With r2SCAN+rVV10, we obtain for a 5-layer stack of BN in Ab Bc Ab Ca Ac stacking (sites lettered from the bottom, anions in capitals) (remark: not checked against measurements) a conduction band minimum at M relative to the top vacuum level of -1.334 eV, a fraction of the CBM state localized on layer 1 from the bottom of 7 %, a fraction of the CBM state localized on layer 2 from the bottom of 47 %, a fraction of the CBM state localized on layer 3 from the bottom of 28 %, a fraction of the CBM state localized on layer 4 from the bottom of 15 % and a fraction of the CBM state localized on layer 5 from the bottom of 3 %.
Calculations on a 5-layer stack of MoS2 in AbA BcB CaC BcB CaC stacking (sites lettered from the bottom, anions in capitals) with rev-vdW-DF2 with spin-orbit coupling (remark: not checked against measurements) yield a CBM energy at 0.56 of the distance from Γ to K, referenced to the top-surface vacuum level of -4.643 eV, a fraction of the CBM state localized on layer 1 from the bottom of 20 %, a fraction of the CBM state localized on layer 2 from the bottom of 30 %, a fraction of the CBM state localized on layer 3 from the bottom of 23 %, a fraction of the CBM state localized on layer 4 from the bottom of 21 % and a fraction of the CBM state localized on layer 5 from the bottom of 6 %.
With HSE06 on r2SCAN+rVV10 geometries, we obtain for a 5-layer stack of WSe2 in AbA BcB CaC AbA BcB stacking (sites lettered from the bottom, anions in capitals) (remark: not checked against measurements) a CBM energy at 0.56 of the distance from Γ to K, referenced to the top-surface vacuum level of -3.699 eV, a fraction of the CBM state localized on layer 1 from the bottom of 23 %, a fraction of the CBM state localized on layer 2 from the bottom of 38 %, a fraction of the CBM state localized on layer 3 from the bottom of 27 %, a fraction of the CBM state localized on layer 4 from the bottom of 10 % and a fraction of the CBM state localized on layer 5 from the bottom of 2 %.
With r2SCAN+rVV10, we obtain for 5-layer WS2 with AbA BaB AcA CbC BcB stacking (sites lettered from the bottom, anions in capitals) (remark: not checked against measurements) a CBM energy at 0.53 of the distance from Γ to K, referenced to the top-surface vacuum level of -4.147 eV, a fraction of the CBM state localized on layer 1 from the bottom of 23 %, a fraction of the CBM state localized on layer 2 from the bottom of 43 %, a fraction of the CBM state localized on layer 3 from the bottom of 23 %, a fraction of the CBM state localized on layer 4 from the bottom of 9 % and a fraction of the CBM state localized on layer 5 from the bottom of 2 %.